crystal & space group & case & functional & remark & N(E) within ~0.4 eV of E$_F$ [states/eV per atom] \\
\hline
PtNiLa$_2$Ge$_4$ & C2/m & 2 + 2 superlattice & r²SCAN & - & 0.406 \\
AgAu2InBi2 & P-4m2 & - & r²SCAN & - & 0.366 \\
Fe2CoAl4 & I4/mmm & - & OFR2 & doubtful: the average over energy may be far from the value at the Fermi level itself, and can even change the other way & 0.743 \\
AgTi$_4$ & I4/mmm & - & LDA & - & 1.225 \\
TiNbC & P3m1 & 3 + 3 superlattice & r²SCAN & - & 0.688 \\
Bi$_4$Pb$_2$ZnMg & P4/mmm & 2 + 2 superlattice & MS-B86bl & - & 0.508 \\
rhombohedral Bi & R$\bar{3}$m & - & r²SCAN & - & 0.154 \\
LaZnAlGaGe & P4mm & 1 + 1 superlattice & PBEsol & - & 0.446 \\
PdCuHf$_2$ & P2$_1$/m & 2 + 2 superlattice & PBEsol & - & 0.552 \\
GaNi$_2$SiGe$_2$ & P1 & - & LDA & - & 0.267 \\
CoFeRu$_4$Sc$_6$ & P4/mmm & 1 + 1 superlattice & AM05 & doubtful & 0.884 \\
InCo$_2$Mg & P4/mmm & - & LAK & - & 0.591 \\